Simulation summary

methylated amorphous SiO2 (a model of SiOCH), with 2.8 Si-CH3 and 1.4 OH per nm², reaction Ru(chd)(CO)3 → Ru(chd)(CO)2* + CO (Ru(chd)(CO)3 = tricarbonyl(1,3-cyclohexadiene)ruthenium) at a full inhibitor layer of bis(dimethylamino)dimethylsilane (bound by SiMe2(NMe2)2 + H* → SiC4H12N* + C2H7N; 0.7 per nm²), 1.45 nm² cell, gas at 10 Pa by transition-state theory on ωB97M-V//r2SCAN+rVV10 (remark: not checked against measurements; a spectator ligand has slipped on or left its metal; from a constrained structure, not a true saddle; one patch of a glass that a learned potential made; the constraint may raise the top; the slab may have a lower form; the true top may be higher; with estimated vibrations) -> log10 of the rate constant of the reaction from the adsorbed state in s⁻¹ (250 °C) -8.1
β-Si<sub>3</sub>N<sub>4</sub>(0001) with Si-H and NH surface densities of 6.0 and 6.0 nm⁻², reaction Si-H* + SiMe3(NMe2) → Si-SiMe3* + HNMe2 (SiMe3(NMe2) = (dimethylamino)trimethylsilane), A = 1.50 nm², P = 10 Pa by transition-state theory on HSE06-D3(BJ)//r2SCAN+rVV10 (remark: r2SCAN+rVV10 missed its lab check on sticking probabilities; with estimated vibrations) -> log10 of the rate constant of the reaction from the adsorbed state in s⁻¹ (250 °C) -14.3
amorphous HfO<sub>2</sub> with 6.7×10¹⁴ OH/cm², reaction O-[C3H9Si]* + HfCpCl3 → O-Hf(C5H5)Cl2* + [C3H9Si]Cl (HfCpCl3 = trichloro(cyclopentadienyl)hafnium) at a full inhibitor layer of (dimethylamino)trimethylsilane (bound by SiMe3(NMe2) + H* → SiC3H9* + C2H7N; 2.5 per nm²), less one molecule per cell,, A = 1.19 nm², P = 10 Pa by transition-state theory on optB88-vdW//r2SCAN+rVV10 (remark: not checked against measurements; one patch of a glass that a learned potential made; with estimated vibrations) -> log10 of the rate constant of the reaction from the adsorbed state in s⁻¹ (250 °C) -8.0
amorphous Al<sub>2</sub>O<sub>3</sub> with 7.2×10¹⁴ OH/cm², reaction Mo(MeCp)(CO)2(NO) → Mo(MeCp)(CO)(NO)* + CO (Mo(MeCp)(CO)2(NO) = dicarbonyl(methylcyclopentadienyl)(nitrosyl)molybdenum) at a full inhibitor layer of acetic acid (bound by AcOH + OH* → C2H3O2* + H2O; 5.4 per nm²), less one molecule per cell,, A = 1.11 nm², P = 10 Pa by transition-state theory on HSE06-D3(BJ)//r2SCAN+rVV10 (remark: not checked against measurements; one patch of a glass that a learned potential made; the reference layer relaxed to a lower form; the slab has a lower form; with estimated vibrations) -> log10 of the rate constant of the reaction from the adsorbed state in s⁻¹ (250 °C) -19.5